Simulation summary

HfWCr$_{2}$N$_{4}$ [P3m1], -2% biaxial strain in the (0001) plane by GGA-PBEsol (remark: doubtful) -> cell volume per atom 9 Å³ per atom
rutile SnO$_{2}$ [P4$_{2}$/mnm] by DFT-LDA -> calculated E$_{gap}$ 1.1 eV; vs experiment: band gap = 3.6 eV (0 K)
CrTiP [P$\bar{6}$2m], at 15 GPa by r²SCAN -> volume change -5.890 %
K5AgSe3 [P-62m], -0.75% biaxial strain in the (0001) plane by GGA-PBEsol (remark: without LO-TO splitting) -> top zone-centre optical mode 179 1/cm
Cr$_{3}$WO$_{12}$ [Pm], +1.5% biaxial strain in the (001) plane by GGA-PBEsol -> calculated E$_{gap}$ 1.1 eV
ReMoS$_{2}$Te$_{2}$ [P3m1], -4.5% biaxial strain in the (0001) plane by PBE+D3(BJ) -> mean density of states in a window of roughly ±0.2 eV centred on E$_{F}$ 0.316 states/eV per atom, strain energy per atom 49.49 meV/atom, mean in-plane normal stress in the tension-positive convention -9.864 GPa
ordered W$_{0.5}$Mo$_{0.5}$SSe [Cm] by PET-OMAD-S+D3(BJ) (machine-learned potential) -> cell volume per atom 18 Å³ per atom
YGaN2 [P3m1] by revPBE -> calculated smallest valence-to-conduction band gap at the same k-point 0.967 eV